DFT results

r²SCAN0 predicts that Rb₁₆Hg₇NiF₃₂ (Pmmm, No. 47) (remark: the magnetic order is undecided) has a maximum atomic magnetic moment μ_max of 1.78 Bohr magnetons and a μ_0M_s of 0.02 T. r²SCAN+U gives MgZn₁₅V₁₆O₄₈ (P1, No. 1) a formation enthalpy of -2.18 eV atom⁻¹. r2SCAN predicts that Sc₂InSe (P6₃/mmc, No. 194) has a magnetic moment of 0.00 μ_B/atom. HSE06 gives SrSnN₂ (Pna2₁, No. 33) a formation enthalpy of -0.32 eV atom⁻¹. revTPSS predicts that Nd5Ir3 (P4/ncc) has a cell volume per atom of 24.9 Å^3/atom. the study of a defect (r²SCAN, against HSE06's band edges) predicts that Na on Pb's site in Pb4TiO6 (Cc) has a formation energy of the defect with the Fermi level at mid-gap, under growth conditions that favour it of -0.19 eV. r2SCAN predicts that Zr₅PdSb₃ (P6₃/mcm, No. 193) has a magnetic moment of 0.00 μ_B/atom. r2SCAN predicts that a neutral C-site vacancy (V_C) in TaMo₃B₂C₂ (Amm2, No. 38) (C-rich) has a formation enthalpy of 0.43 eV. r2SCAN gives ReSbO₆ (P4/mmm, No. 123) a magnetic moment of 0.00 μ_B/atom. LDA predicts that NaLaPb₂ (111) (P4/mmm, No. 123) has a γ_surf of 0.71 J/m2. r2SCAN gives Cu₂CdGeTeSe₃ (Cm, No. 8) a shear modulus G of 24 GPa and an elastic modulus (E) of 64 GPa. r²SCAN+U ΔSCF, scaled to measurement predicts that Sr8Ga16S31 (P1) has an estimated position of the lowest-energy 4f–5d absorption of trivalent cerium of 2.76 eV.